Calculated properties

When PbBrI in P3m1 (+0.8% biaxial strain in the (0001) plane) is calculated with LDA, the lowest q = 0 optical phonon frequency ν_opt (minus sign if imaginary) is 77.13 1/cm.